First-principles data

When trigonal PbCd2S3 in P3m1 is calculated with PET-OMAD-S (machine-learned potential) (remark: without LO-TO splitting), the top zone-centre optical mode is 295 cm-1.